Compound & Method & Remark & ΔH‡(298 K) relative to separated reactants on the singlet surface [kJ/mol] \\
\hline
the gas-phase oxidative addition Pt(CH2CHCH2)2 + SiH4 → PtH(CH2CHCH2)2(SiH3) & ωB97M-V//ωB97X-D3(BJ) & this method missed its lab check on activation energies & 30.8 \\